Computed values

When C on N's site next to Ga on Al's site in wurtzite AlN (P63mc) (charge 0, spin 1/2, about C1 symmetry, nucleus: N with 4 Al at 1.89 to 1.91 Å, 3.11 Å from the atom with the most spin) is calculated with r2SCAN on HSE06 geometries (remark: in a test radical the isotropic part was over 25% off the all-electron value), the isotropic ¹⁴N hfcc is 6.55 MHz and the axial part b of the ¹⁴N hyperfine interaction (A∥ = a_iso + 2b) is 2.88 MHz.